Calculated properties

Compound  Symmetry  Case  Functional  Remark  Result
O interstitial near the amorphous Al₂O₃/amorphous InGaZnO₄ interface  -  2.3 Å into the amorphous Al2O3 from interface 1, bonded to 1 Al + 1 In + 1 O at charge +1, bonded to 2 Al + 1 In at charge -2, Fermi level at the VBM of amorphous InGaZnO4, against O2 molecules  r2SCAN  one site in one model; includes a wider rearrangement of the stack; the defect moves or rebonds away from this site; not converged with the cell's size; not checked against measurements  formation energy (charge -1) 1.46 eV
dried amorphous SiO2, with strained, exposed Si and 1.4 free OH per nm²  -  surface O atom (bonded to 2 Si; 1.6 Å below the surface's top heavy atom; one of 17 alike)  r2SCAN+rVV10  one small patch, and a learned potential made the glass; the surface is metastable, as it has a lower form  shortest bond length O-Si 1.67 Å; longest bond length O-Si 1.69 Å
amorphous Al2O3 with 7.2 OH per nm², carrying the product of MoF6 → MoF5* + F* (with one of the surface's O pulled off it and onto the Mo in the product's settled form, so that the unit has no bond to the surface)  -  reaction MoOF5* + H2 → MoHOF4* + HF, 1.11 nm² supercell, gas pressure 10 Pa  transition-state theory on HSE06-D3(BJ)//r2SCAN+rVV10  not checked against measurements; one patch of a glass that a learned potential made; the precursor's own reaction is doubtful; the slab has a lower form  Arrhenius activation energy of the reaction from the adsorbed state (250 °C) 1.68 eV; log10 of the rate constant of the reaction from the adsorbed state in s⁻¹ (250 °C) -5.3; log10 of the reverse rate constant in s⁻¹ (250 °C) 3.0; Arrhenius activation energy of desorption of the gaseous product (250 °C) 0.42 eV; log10 of the rate constant of desorption of the gaseous product in s⁻¹ (250 °C) 11.7; log10 of the reaction probability per collision (250 °C) -18.6
formation of MoO₂(HBr)(NH)Br* from MoO₂(NH₂)Br₂* on the Mo/N-terminated (001) surface of β-Mo₂N  -  -  rev-vdW-DF2  this method puts whole depositions too far uphill  reaction energy (each species adsorbed separately) 1.57 eV
CF₃COOH/CoSi₂(111), clean surface, Si-Co-Si trilayer termination  -  coverage 0.91 per nm², reacted: split into OH (on Co and Si) and C2OF3 (on Co and Si), 1 C-O bond opened  vdW-DF2  not checked against measurements; other products may be lower  reactive adsorption energy from the gas (negative if exothermic) -1.14 eV
NH₂/H-terminated Si(100)-(2×1) (one of each per dimer, all NH₂ on the same side of the dimer row)  -  Cl atom (bonded to Si; Cl-Si 2.18 Å) of intact adsorbed SiH2Cl2, adsorption density 0.85 nm⁻²  HSE06 ΔSCF on r2SCAN+rVV10 geometries  its lab check passed, but had no case like this; at best metastable, as a reacted form is lower  core-level Cl 2p3/2 binding energy (from the vacuum level of the adsorbate-free surface, calibrated to one measured line) 202.71 eV
Pd  Fm-3m  H trapped at a vacancy, vacancies in equilibrium, under 1 bar of H2, if no compound forms  r2SCAN  not checked against measurements; run without spin, though r2SCAN would give the crystal moments  log10 of the solubility in H atoms per host atom (100 °C) -13.9; log10 of the solubility in H atoms per host atom (400 °C) -8.9; log10 of the solubility in H atoms per host atom (800 °C) -6.5
CH₃C(CH₂)CH₃* → CH₃C(CH)CH₃* + H* on Al/Co-terminated CoAl(110)  -  -  harmonic transition-state theory on RPBE//rev-vdW-DF2  -  log10 of the forward rate constant in s⁻¹ (200 °C) 10.3; log10 of the forward rate constant in s⁻¹ (300 °C) 10.9; log10 of the forward rate constant in s⁻¹ (400 °C) 11.3; log10 of the backward rate constant in s⁻¹ (300 °C, per site at unit coverages) 8.2; log10 of the reaction probability per collision from the gas (300 °C) -6.5
Mo  Im-3m  Zn migration by the vacancy mechanism, path: the lowest for long-range travel, on Mo's site, paired with a vacancy of Mo  r2SCAN  -  migration barrier 1.54 eV
amorphous InGaZnO_x (In/Ga/Zn molar ratio 10/1/1)  -  O atom (of a hydroxyl; neighbours In at 2.29 Å (which has 6 O), In at 2.34 Å (6 O), In at 2.43 Å (6 O); H at 0.974 Å; 0.97 Å from the defect) at interstitial H (charge +1; as a hydroxyl; nearest metals In at 2.6 Å, In at 2.7 Å, In at 2.7 Å, Ga at 2.9 Å and In at 3.0 Å)  r2SCAN with a full core hole  such values missed their lab check; a learned potential made the glass  shift of the onset of the O K-edge absorption (relative to the same atom without the defect) 2.16 eV; shift of the centroid of the O K-edge absorption (relative to the same atom without the defect) 0.74 eV
organosilica glass (SiCOH) with equimolar CH3 and Si (model composition Si₂₂C₂₂O₃₃H₆₆)  -  one H2O molecule  transition-state theory on r2SCAN on r2SCAN+rVV10 geometries  not checked against measurements; the glass is a bond-switching model; may hold only below about 10^4 Pa; uncertain by an order of magnitude or more; a real film may be far more permeable; in some cells a lower path may be missing  log10 of the permeability in mol/(m s Pa) (dilute gas, 25 °C, median over 5 cells) -16.1
TiSi₂(001) (Strukturbericht C54, clean surface)  -  surface Ti atom (bonded to 8 Si, and to O of the adsorbate; level with the adsorbate-free surface's top heavy atom; one of 2 alike) beside intact adsorbed acetylacetone (enol), adsorption density 0.64 nm⁻²  r2SCAN+rVV10  the thin slab distorts; the surface is metastable, as it has a lower form  shortest bond length Ti-Si 2.59 Å; longest bond length Ti-Si 2.87 Å; bond length Ti-O (to the adsorbate) 2.15 Å
perovskite-type SrTiO₃ in which lanthanum replaces 4 of the strontium atoms and gallium replaces 4 of the titanium atoms in 8 formula units  -  stress-free P1 structure, one SQS configuration, axes of the pseudocubic cell with a ≤ b ≤ c  LDA  not checked against measurements  lattice constant a 3.837 Å; lattice constant b 3.848 Å; lattice constant c 3.868 Å; volume per formula unit 57.10 Å³; mean bond angle at the anions that join octahedra 164.0 degrees; largest deviation of a cell angle from 90° 0.4 degrees
reaction HfCl₃(NCO)(g) + e⁻ → HfCl₂(NCO)(g) + Cl⁻(g)  -  -  B2GP-PLYP-D3(BJ)//ωB97X-D3(BJ)  not checked against measurements  thermochemical threshold energy at 0 K 1.80 eV
bare Mo(110) versus amorphous Si3N4 with 4.3 NH2 and 4.3 NH per nm²  -  initial uptake of MoO2Cl2 after the inhibitor CF3COOH (100 Pa; a layer with a one-molecule gap in each cell wherever it stays), precursor at 10 Pa  transition-state theory on optB88-vdW//r2SCAN+rVV10 (no better than guessing on published processes)  r2SCAN+rVV10 missed its lab check on sticking probabilities; first steps on ideal surfaces, not a film's selectivity; one patch of a glass that a learned potential made; the limits are for a further step that takes 1 s or no time; the slab has a lower form; this approach missed its lab check on selectivity; uptake on Mo(110) is rough; uptake on Si3N4 may be too high  lower limit of log10 of the uptake rate on Mo(110) over that on Si3N4 (250 °C) 1.0; lower limit of log10 of the uptake rate on Mo(110) over that on Si3N4 (400 °C) -2.2; upper limit of log10 of the uptake rate on Mo(110) over that on Si3N4 (250 °C) 5.9; upper limit of log10 of the uptake rate on Mo(110) over that on Si3N4 (400 °C) 5.7
bare RuAl(110) surface  -  Si atom (in ClSi; bonded to Cl, and to 2 Ru and Al of the surface) of reacted SiCl2 (split into ClSi (on Al and Ru) and Cl (on Al and Ru)), adsorption density 1.00 nm⁻²  PBEsol ΔSCF on r2SCAN+rVV10 geometries  its lab check passed, but had no case like this; other products may be lower  core-level Si 2p3/2 binding energy (from the Fermi level, calibrated to one measured line) 99.78 eV
V_O near the a-Al₂O₃/a-InGaZn₄O₇ interface  -  layer: amorphous InGaZn₄O₇, distance from interface 2: 5.0 Å, bonded atoms: 1 Ga + 3 In + 1 Zn  HSE06  one site in one model; one charge is only metastable; the glass itself may hold the carrier; not converged with the cell's size; a lower structure may be missing; this method missed its lab check; includes rebonding  vertical level above valence band of amorphous InGaZn4O7 (charge +1 to +2) 1.41 eV; relaxation energy after the vertical transition (charge +1 to +2) 1.07 eV; mass-weighted displacement ΔQ between the charge states (+2/+1) 5.6 amu^½ Å
gas-phase dissociation SiH(NMe2)3 → Si(NMe2)3 + H  -  -  ωB97M-V//ωB97X-D3(BJ)  not checked against measurements  bond dissociation energy at 0 K 4.05 eV
NHN* → N₂* + H* on Hf/N-terminated HfN(100)  -  -  optB88-vdW//rev-vdW-DF2  the same calculation in rev-vdW-DF2 missed its lab check; the program warned about an electronic state  activation barrier from the adsorbed reactant 0.90 eV
amorphous HfO₂ with 6.7 OH/nm²  -  (cyclopentadienyl)tris(dimethylamido)hafnium adsorbed on a full inhibitor layer of butyltrihydroxysilane (bound by Si(nBu)(OH)3 + OH* → SiC4H11O3* + H2O; 4.2 per nm²), 1.19 nm² supercell, gas pressure 10 Pa  transition-state theory on rev-vdW-DF2//r2SCAN+rVV10  not checked against measurements; one patch of a glass that a learned potential made; the reference layer relaxed to a lower form; with estimated vibrations  log10 of the equilibrium fractional coverage by the intact molecule, ignoring reactions (250 °C) -9.8
gas-phase insertion reaction of SiCl₂ with SiHCl₃ giving SiHCl₂SiCl₃  -  -  ωB97X-D3(BJ)  -  Si-Cl distance (reacting bond in the first reactant) 2.03 Å; Si-Cl Mayer bond order (reacting bond in the first reactant) 1.22; Hirshfeld charge on the Si in the first reactant 0.35 e
borosilicate glass (Si₃₀B₈O₇₂ model, Si:B = 15:4)  -  reaction B-O + H2O → B-OH + H-O of one molecule with one B-O bond, reactant state with the molecule adjacent to one representative 1.37 Å bond, target B linked to 3 O, leaving-group O linked to 1 B and 1 Si at 130° to that bond  r2SCAN+rVV10  the glass is a bond-switching model; other bonds change too  distance from the attacked B to the leaving O 1.37 Å; distance from the attacked B to the molecule's O 3.93 Å; distance from the molecule's O to the transferred H 0.97 Å; distance from the leaving O to the transferred H 4.84 Å
4H-silicon carbide  -  Be_C, C(k) site, total magnetization 1 μ_B (q = -1) and 0 μ_B (q = -2)  DD-r2SCAN  the same atoms are lower as another defect; from an extrapolated curve; such barriers missed their lab check, and real ones can be far lower  classical capture barrier from the configuration-coordinate curves (hole capture at charge -2) 2.34 eV
Si dangling bond (backed by two C and one N) with added H near the interface of nitrided SiO2 on 4H-SiC(11-20)  -  interface 1, depth 0.7 Å on the 4H-SiC side  r2SCAN  one site in one model; a lower structure may be missing; the same calculation in HSE06 missed its lab check  binding energy (positive if bound) relative to interstitial H 6.8 Å into the 4H-SiC (Fermi level at the VBM of 4H-SiC) 1.78 eV; binding energy (positive if bound) relative to interstitial H 6.8 Å into the 4H-SiC (Fermi level at mid-gap of 4H-SiC) 3.99 eV; binding energy (positive if bound) relative to interstitial H 6.8 Å into the 4H-SiC (Fermi level at the CBM of 4H-SiC) 2.62 eV
Al2Sc  Fd-3m  randomly placed Al atoms on Sc sites, 5.9 per 100 lattice sites, or 18% of the Sc sites  r2SCAN on PBEsol geometries  -  density of states at the Fermi level 0.52 states/(eV atom)
monoclinic ZrO2  P21/c  Mo on Zr's site, charge +2  r2SCAN  such values missed their lab check, which had only other elements  initial-state Zr 3d binding-energy shift from the perfect crystal (one atom 3.4 Å from the defect's centre) 0.44 eV; initial-state Zr 3d binding-energy shift from the perfect crystal (mean over 2 atoms 3.5 Å from the defect's centre, the lower in value of 2 sorts there) 0.32 eV; initial-state Zr 3d binding-energy shift from the perfect crystal (mean over 2 atoms 3.5 Å from the defect's centre, the higher in value of 2 sorts there) 0.41 eV; initial-state Zr 3d binding-energy shift from the perfect crystal (one atom 3.6 Å from the defect's centre, the lower in value of 2 sorts there) 0.26 eV; initial-state Zr 3d binding-energy shift from the perfect crystal (one atom 3.6 Å from the defect's centre, the higher in value of 2 sorts there) 0.34 eV; initial-state Zr 3d binding-energy shift from the perfect crystal (one atom 4.0 Å from the defect's centre) 0.53 eV
monoclinic cobalt diantimonide  P2₁/c, No. 14  after r2SCAN structural relaxation, unit cell with b < a < c  HSE06  -  product ρλ of resistivity and mean free path (constant mean free path, from the conductivity's mean over directions) 89.7 ×10⁻¹⁶ Ω m²
β-silicon nitride  -  titanium interstitial migration, path: the lowest for long-range travel along one line, charge +2  PBEsol  the supercell may bias an open shell's anisotropy; not checked against measurements  lowest principal value of the saddle's elastic dipole less the ground state's orientation average (positive if it expands the crystal) -4.0 eV; middle principal value of the saddle's elastic dipole less the ground state's orientation average (positive if it expands the crystal) -2.9 eV; highest principal value of the saddle's elastic dipole less the ground state's orientation average (positive if it expands the crystal) 6.5 eV
amorphous InGaZnO_x (In/Ga/Zn molar ratio 3/1/2)  -  O atom (bonded to 2 In and 1 Ga at 1.90 to 2.09 Å), defect-free, melt-quenched sample 6  HSE06 on r2SCAN geometries  such values missed their lab check; a learned potential made the glass  quadrupole coupling C_Q of ¹⁷O 4.33 MHz
adsorbate-free amorphous InGaZnO₄  -  reaction AlCl3 → AlCl2* + Cl* (dissociative adsorption), 1.16 nm² surface cell  HSE06-D3(BJ)//r2SCAN+rVV10  one patch of a glass that a learned potential made  theoretical gap of the thin slab with its surface states (before the step) 2.99 eV; highest occupied level of the slab (before the step, relative to vacuum) -8.03 eV; lowest unoccupied level of the slab (before the step, relative to vacuum) -5.04 eV; theoretical gap of the thin slab with its surface states (at the transition state) 3.05 eV; theoretical gap of the thin slab with its surface states (with the products adsorbed) 2.85 eV
aqueous oxidation of the Ge-Ge bond of Ge(GeH3)(SiH3)(OH)-GeH3 (a cluster model of SiGe) by HO2⁻  -  3 additional explicit water molecules, 1 M etchant, single-step oxidation  LC-ωPBE-D3(BJ)/SMD//B3LYP-D4  this method missed its lab check; ωB97M-V's barriers for Ge and SiGe are far above those from measured etch rates  Gibbs energy barrier at 25 °C (largest rise from the reactants or any minimum reached first) 108.1 kJ/mol; log10 of the Eyring rate per bond in s⁻¹ (25 °C, 1 mol/L of etchant) -6.1
amorphous InGaZnO_x (In/Ga/Zn molar ratio 1/1/4)  -  In atom (neighbours O at 1.97, 2.11, 2.12, 2.23 and 2.26 Å; nearest metal Zn at 3.07 Å), defect-free, melt-quenched sample 1  LAK ΔSCF on r2SCAN geometries  not checked against measurements; a learned potential made the glass  core-level In 3d binding-energy shift (relative to its element's mean in the defect-free film) -0.34 eV